{"compound": "bare Ta(110)", "system": "ordered monolayer of the carboxylic acid C12H24O3 (R-COOH → RCOO* + ½ H2, R = 11-hydroxyundecyl), 4.35 molecules per nm², 1 per cell", "method": "BEEF-vdW on rev-vdW-DF2 geometries", "remark": "this kind of calculation missed its lab check; such changes were mostly too negative; a carboxylate has bent over, and binds through its carbon too", "change in work function after coating (Δφ) [eV]": -1.09}
{"compound": "hydroxylated monoclinic HfO₂(1̄11) with terminal and bridging OH densities of 2.3 and 2.3 nm⁻² respectively", "system": "ordered monolayer of the aminosilane C10H17NSi (O-H* + R-SiMe2(NMe2) → O-SiMe2R* + HNMe2, R = phenyl), areal density 2.29 nm⁻², 1-molecule supercell", "method": "BEEF-vdW on rev-vdW-DF2 geometries", "remark": "this kind of calculation missed its lab check; such changes were mostly too negative", "coating-induced work function change Δφ from the vacuum level shift under flat-band conditions [eV]": -0.16}
{"compound": "bare GaN(101̄0) surface", "system": "ordered monolayer of the phosphonic acid C11H25O4P (R-PO(OH)2 → RPO3H* + H*, R = 11-hydroxyundecyl, H* on a surface anion), areal density 4.06 nm⁻², 2-molecule supercell", "method": "BEEF-vdW on rev-vdW-DF2 geometries", "remark": "this kind of calculation missed its lab check; such changes were mostly too negative; protons moved, so the layer isn't quite the equation's product", "coating-induced work function change Δφ from the vacuum level shift under flat-band conditions [eV]": 1.59}
{"compound": "bare TiN(100) surface", "system": "ordered monolayer of the thiol C11H25NS (R-SH → RS* + ½ H2, R = 11-aminoundecyl), areal density 4.48 nm⁻², 2-molecule supercell", "method": "r²SCAN+rVV10 on rev-vdW-DF2 geometries", "remark": "this kind of calculation missed its lab check; such changes were mostly too negative", "change in work function after coating (Δφ) [eV]": 1.33}